Computed values

formula & space group & case & theory & remark & result \\
\hline
an N vacancy near the interface of SiO2 on the polar faces of Al0.25Ga0.75N & - & 3.2 Å into the Al0.25Ga0.75N from interface 2, the N face, (000-1), of Al0.25Ga0.75N against SiO2, at a site bonded to 2 Al + 2 Ga, Fermi level at the VBM of Al0.25Ga0.75N, against N2 molecules & r²SCAN & one site in one model; includes a wider rearrangement of the stack; not converged with the cell's size; not checked against measurements & formation energy (q = +1) 1.77 eV; formation energy (q = 0) 4.75 eV \\
monoclinic Ga2O3 & - & complex formed by N on the O site and Hf on the Ga site (NO–HfGa), lowest formation energy configuration for each q & DD-r²SCAN & the pair may not be bound; not checked against measurements & charge-state +2 relaxation volume, Fermi level pinned to the valence band edge 11.0 Å3; V_rel (q = +2, EF = CBM) 25.4 Å3; dE_f/dε_∥ ((001) biaxial strain, tension positive, charge state +2, EF = E_VBM) -348 meV/%; strain derivative of the defect formation energy under uniaxial tension along [100], charge state +2, Fermi level at the VBM -141 meV/% \\
intermediate complex on the reactant side of the transition state for the gas-phase insertion SiHCl3 + GeH2 → GeH2ClSiHCl2 & - & total electron spin 0 & ωB97M-V//ωB97X-D3(BJ) & not checked against measurements & enthalpy change from the free reactants at 298 K -27.3 kJ/mol \\
beta-SiC & - & Si self-interstitial (Si_i), 3C polytype, charge +3, spin 1/2, about C3v symmetry, nucleus: C with 4 Si at 1.87 to 1.89 Å, 5.65 Å from the atom with the most spin, mean of 4 alike & HSE & the cell is far too small for this state & A(¹³C) principal value (smallest in magnitude) 17.5 MHz; A(¹³C) principal value (second largest in magnitude) 17.5 MHz; largest-magnitude principal value of the ¹³C hyperfine tensor 17.6 MHz; core-polarization correction to the ¹³C Fermi-contact hyperfine coupling 0.55 MHz \\
cubic La2O3 & Ia-3 & Pd on La's site, on the 8a site with 6 O neighbours at a mean 2.45 Å, in the growth that favours it most, with chemical potentials relative to the elements of -0.51 eV for Pd and -7.53 eV for La & r²SCAN with HSE06 band edges & not checked against measurements & formation energy ΔEf with the Fermi level at the center of the bandgap 2.35 eV \\
Si(001)-2×1 surface without adsorbates & - & band of the Si-H stretch of SiH bonded to Ge and two Si (one mode per cell) at the reacting site after the step SiH3Cl(g) → SiH2Cl* + H* (at the two atoms of one dimer (bare Si and bare Ge)), in-plane cell area of 2.4 nm² & GGA-PBEsol & the product may have lower forms & harmonic vibrational frequency 2094 cm^-1 \\
α-cristobalite SiO2(101) surface with 4.9 single silanol groups per nm² & - & C atom (in C4H12NO3Si; bonded to 2 H, N and C; one of 2 alike) of the adsorbed product of the step O-SiH2(NEt2)* + O3 → O-SiH(NEt2)(OOOH)* (earlier: SiH2(NEt2)2 binds at O-H and loses NEt2 as HNEt2), coverage = 0.61/nm2 & r²SCAN on r²SCAN+rVV10 geometries & the product may have lower forms & atoms-in-molecules (AIM) charge on C in the ground state 0.33 e; final-state partial charge on C from Bader analysis, including the charge of the core hole -0.76 e; core-hole-induced increase in the adsorbate's Bader electron count (overestimates CT) 0.08; max–min spread in initial-state C 1s chemical shifts among like atoms 0.23 eV \\
non-crystalline In–Ga–Zn oxide with [In]:[Ga]:[Zn] = 1:2:1 & - & O atom (bonded to 3 In at 2.08 to 2.15 Å), pristine, quenched model 6 & HSE06 on r²SCAN geometries & such values missed their lab check; a learned potential made the glass & ¹⁷O quadrupole coupling constant (C_Q) 4.75 MHz \\
Cr adatom on freestanding pristine 1H-WSe2 monolayer, biaxially stretched by 6% & - & - & HSE06+rVV10 on r²SCAN+rVV10 geometries & the same calculation in r2SCAN+rVV10 missed its lab check & E_ads at the most favorable site, referenced to the isolated atom, positive for binding 1.41 eV \\
aqueous conversion of [ReO3(H2PO4)(H2O)2] (distorted octahedral, singlet, ligand bound by 1 phosphoryl O, protonated at phosphoryl O ×2) to [ReO3(H2PO4)(H2O)] (trigonal bipyramidal, singlet, ligand bound by 1 phosphoryl O, protonated at phosphoryl O ×2) & - & balanced by liquid water; ligand, in any protonation state: phosphate & ωB97M-V/SMD//B3LYP-D4 with no outer waters & not checked against measurements & ΔG° at 25 °C 8.2 kJ/mol \\
GaN(0001), with OH on three in four of the top Ga atoms and H2O on the rest & - & reaction O-H* + Ti(NMe2)4 → O-Ti(NMe2)3* + HNMe2 (first ligand exchange), 1.05 nm² cell & HSE06-D3(BJ)//r²SCAN+rVV10 & r2SCAN+rVV10 missed its lab check on barriers; a higher saddle may lie on the way; other bonds change too; the polar slab has an unscreened field; the saddle covers only a later part of the step; the saddle may be that of another motion & activation barrier from the start of the path 0.05 eV; ΔETS with reactants at infinite separation as reference -0.97 eV \\
the reaction Mo(CH2CHCH2)Cp(CO)2* → Mo(CH2CCH2)Cp(CO)2* + H* on Mo(321) precovered with 1.8 (Cp) per nm² & - & 1.67 nm² cell & harmonic transition-state theory on optB88-vdW//rev-vdW-DF2 & the same calculation in rev-vdW-DF2 missed its lab check on clean surfaces' barriers; may be too fast, as any rise to the separated fragments isn't counted & log10(sr) at 300 °C, with sr the reactive sticking coefficient without blocking by the layer 0.0 \\
NbC & Fm-3m, #225 & Li diffusing by the vacancy mechanism, Nb-site substitutional–vacancy pair, vacancy also on the Nb site & r²SCAN & not checked against measurements; activation energies built on it missed their lab check & migration barrier in all three dimensions 4.27 eV; highest saddle-point energy for solute jumps, relative to the most stable solute–vacancy pair 1.83 eV \\
InGaZnO4 in the amorphous phase & - & In atom (bonded to 6 O; 3.96 Å from the defect) at an O vacancy (charge +2; the missing O was bonded to 4 Zn; nearest metals Zn at 2.3 Å, Zn at 2.4 Å, Zn at 2.4 Å, Zn at 3.3 Å and Zn at 3.4 Å) & r²SCAN & such values missed their lab check, which had only other elements; a learned potential made the glass & ¹¹⁵In C_Q 165 MHz; asymmetry parameter η of the electric field gradient tensor 0.46 \\
aqueous SnF3-OSn(OH)3 + HF + H3O⁺ reaction (Sn–O cleavage, SnO2 cluster model) & - & 3 additional explicit water molecules, 1 M preassociated etchant, incoming ligand binds to the metal first & ωB97M-V/C-PCM//B3LYP-D4 & this method missed its lab check; includes the metal's uptake of water; the metal may hold too few waters; forms with a further bridge, which can be much lower, were left out & Gibbs free energy of the reactant complex relative to the separated reactants at 25 °C -172.1 kJ/mol; activation free energy ΔG‡ from the isolated reactants to TS1 at 25 °C (H transfer with formation of the Sn-F bond) -125.0 kJ/mol; relative Gibbs energy ΔG of the intermediate (bond uncleaved, incoming non-water group bound to the metal, 25 °C, separated reactants as zero) -199.3 kJ/mol; Gibbs energy at 25 °C of the second transition state, where the tin–oxygen bond breaks, referenced to infinitely separated reactants -150.2 kJ/mol \\
product complex of the gas-phase abstraction WH2Cp2 + O → WHCp2 + OH & - & triplet electronic state & r²SCAN-D4//ωB97X-D3(BJ) & not checked against measurements; strong spin-orbit coupling is left out & enthalpy change from the free reactants at 298 K -366.5 kJ/mol \\